Compound, Method, ΔEf [eV atom⁻¹], measured
alpha-beryllia, r2SCAN, -2.97, formation enthalpy = -143.1 kcal/mol (298 K)